Simulation summary

Task: estimate the r2SCAN result for Pt2Ni3La in Cmmm, No. 65.
Answer: net magnetic moment μ 0.28 μB per atom

Q: What does r2SCAN give for NbF4 in I4/mmm, No. 139?
A: The net magnetic moment μ is 0.00 μB per atom.

Task: estimate the r2SCAN result for Mn3Ni2Ga in Pmmm.
Answer: net magnetic moment μ 1.44 μB per atom

Q: What does r2SCAN give for Fe2CaSrO5 in P4/mmm, No. 123?
A: The net magnetic moment μ is 0.00 μB per atom.

Task: estimate the r²SCAN+U result for PdFeRb2F6 in I4/mmm, No. 139.
Answer: net magnetic moment μ 0.20 μB per atom

Q: What does r²SCAN+rVV10 give for AlNaCs2As2 in Ibam, No. 72?
A: The net magnetic moment μ is 0.00 μB per atom.

Task: estimate the r²SCAN+rVV10 result for Mo2Tl3Cl9 in R3m, No. 160.
Answer: net magnetic moment μ 0.00 μB per atom

Task: estimate the HSE06+D3 result for ZrAgIO6 in P312, No. 149.
Answer: net magnetic moment μ 0.00 μB per atom

Q: What does r²SCAN+D4 give for LiOH in Ama2, No. 40?
A: The net magnetic moment μ is 0.00 μB per atom.

Q: What does r2SCAN give for PdSr2H4 in Cmc2_1, No. 36?
A: The net magnetic moment μ is 0.00 μB per atom.

Q: What does r²SCAN+rVV10 give for NOCl in Pnma, No. 62?
A: The net magnetic moment μ is 0.00 μB per atom.

Task: estimate the r²SCAN+rVV10 result for hexagonal NiSrO3.
Answer: net magnetic moment μ 0.00 μB per atom